compound & symmetry & theory & theoretical band gap [eV] \\
\hline
Al3 H6 K1 O14 S2 & R3̄m, #166 & GW (G0W0 from r2SCAN) & 9.68 \\